First-principles data

At the r²SCAN level, the (110) surface of K3Sr2Ca2Bi3F20 (Amm2, No. 38) shows a surface energy of 0.47 J/m2.
At the r²SCAN+U+rVV10 level, the (111) surface of Cu2O (Pn-3m) shows a surface energy of 0.98 J/m2.
According to r²SCAN, the (10-11) surface of MAX-phase Hf2GeC has a surface energy of 2.06 J/m2.
At the r²SCAN+rVV10 level, the (110) surface of Cs6Pb5GaBr18 (P-1) shows a surface energy of 0.23 J/m2.
According to r²SCAN+rVV10, the (010) surface of CuInTe2 (copper indium ditelluride) (Pmc21, No. 26) has a surface energy of 0.29 J/m2.
According to r²SCAN, the (103) surface of YWC2 (Pnma, No. 62) has a surface energy of 1.98 J/m2.
According to r²SCAN, the (10-13) surface of ZnWN2 (P63mc, No. 186) has a surface energy of 2.32 J/m2.
According to r²SCAN, the (001) surface of LuRu2Si2 (I4/mmm, No. 139) has a surface energy of 1.65 J/m2.
At the r²SCAN level, the (010) surface of Sr2La2Mg2TaSbO12 (P1, No. 1) shows a surface energy of 1.48 J/m2.
At the r²SCAN+rVV10 level, the (01-18) surface of ordered Mg0.5Cd0.5Te0.5Se0.5 (R3m, No. 160) shows a surface energy of 0.43 J/m2.
At the r²SCAN+rVV10 level, the (60-1) surface of AgI (silver monoiodide) (C2/c, No. 15) shows a surface energy of 0.22 J/m2.
According to r²SCAN, the (121) surface of orthorhombic perovskite gadolinium orthogallate has a surface energy of 1.37 J/m2.